Calculated properties

step in which adsorbed Al(CH3)3 and adsorbed TiCl4 react to give adsorbed Al(CH3)3Cl and adsorbed TiCl3 on Al-terminated Al3Ti(110) | r2SCAN+rVV10//rev-vdW-DF2 (remark: the same calculation in rev-vdW-DF2 missed its lab check; further bonds break past the saddle) | E_act vs. separately adsorbed reactants: 1.46 eV
HfN [Fm-3m], Co migration by the vacancy mechanism, on N's site, paired with a vacancy of N | DFT-r2SCAN (remark: not checked against measurements; activation energies built on it missed their lab check) | migration barrier in all three dimensions: 3.00 eV | highest transition-state energy among the impurity hops, referenced to the ground-state impurity–vacancy complex: 3.00 eV
TiO2 (anatase), pseudomorphic (101) layer, equibiaxial strain -3%, crystal symmetry C2/m | r2SCAN+rVV10 (remark: not checked against measurements) | E(strained) − E(stress-free): 56.4 meV per formula unit | in-plane stress (σ_xx + σ_yy)/2 (tensile positive): -8.7 GPa
aqueous-phase Zn–O bond scission by NH3 in the Zn(OH)(H2O)2–OZn(OH)(H2O)2 cluster model of In-, Ga-, Zn- or Sn-based oxides (IGZO, ITO, etc.), plus 3 explicit H2O, etchant conc. 1 M, route beginning with attachment of the incoming group to the metal | ωB97M-V/SMD//B3LYP-D4 (remark: this method missed its lab check; includes the metal's uptake of water; the metal may hold too few waters; forms with a further bridge, which can be much lower, were left out) | reactant-complex free energy at 25 °C, referenced to the free reactants: 0.3 kJ/mol | relative Gibbs energy of TS1 (Zn-N formation, 25 °C, separated reactants taken as zero): 17.2 kJ/mol | G_rel of the intermediate after coordination of a new non-water ligand to the metal and before bond cleavage (25 °C, reference: separated reactants): -32.0 kJ/mol | free energy of the second transition state (Zn–O bond breaking) relative to the isolated reactants at 25 °C: 4.1 kJ/mol | Gibbs free energy of the product complex relative to the separated reactants at 25 °C: -17.0 kJ/mol